First-principles data

| Compound | Space group | System | Functional | Remark | Result |
|---|---|---|---|---|---|
| monoclinic GaNi2La2 | C2/c | substitutional cadmium impurity at the gallium site, 1 in 6 | HSE06 | - | density of states within about 0.4 eV of the Fermi level 0.531 states/eV per atom |
| cubic GaCo2Ir | F-43m | - | HSE06 | - | calculated band gap 0.00 eV |
| (010)-oriented monoclinic Ga2In2La3 surface | C2/m | 10.4 Å film | BLYP | - | work function 2.23 eV |
| (110)-oriented tetragonal Cu5Pd4 surface | I4/mmm | 11.3 Å film | HSE06 | - | work function 4.64 eV |
| rhombohedral TaK3SeTe3 | R3m | neutral tantalum vacancy defect, 32-atom cell | HSE06 | - | calculated widest gap near the Fermi level 0.847 eV; calculated gap between filled and empty levels 0.847 eV; net spin moment of the cell 1 μB; largest spin moment on one atom 0.139 μB |
| tetragonal Pt3NiNb8 | I4mm | - | r²SCAN | - | volume 16.8 Å³/atom |
| monoclinic Zn3MgHg2Be6Te12 | Cm | - | r²SCAN+SOC | doubtful: it includes the strain energy of another functional's geometry | energy of mixing from Be3HgZn2Te6 and Be3HgMg2Te6 in the P3m1 structure 2.526 meV/atom |
| orthorhombic SnSi5C3Ge3 | Pmm2 | neutral carbon vacancy defect (site 3 of 3), 48-atom cell, from the pure elements | PBEsol | - | defect formation energy 0.46 eV |
| ScZnVO4 | Imma | - | r²SCAN+D3(BJ)-ATM | - | spin polarisation near the Fermi level 99.99 %; largest spin moment on one atom 1.618 μB |
| orthorhombic CdPb2Te3 | Immm | - | r²SCAN | - | volume 32.6 Å³/atom |
| (100)-oriented orthorhombic HgCdS2 surface | Pna2_1 | 3.6 Å film | HSE06 | - | electron affinity 3.78 eV |
| triclinic In2ZnMgSi2N6 | P1 | - | PBEsol+D3 | doubtful: it includes the strain energy of another functional's geometry | energy of mixing from ZnInSiN3 and MgInSiN3 in the Cc structure 0.838 meV/atom |